Simulation summary

r²SCAN predicts that WMo2Al (No. 40) (under uniaxial strain of +1.2% in the [001] direction) has a distance from aluminum to the furthest atom in its first coordination sphere of 2.807 Å and an avg. transverse strain ε_T of -0.333 %.
PBE predicts that Ga3AlP2As2 (No. 8) (under uniaxial strain of -1.5% in the [001] direction) has a distance from aluminum to the furthest atom in its first coordination sphere of 2.463 Å and an avg. transverse strain ε_T of 0.343 %.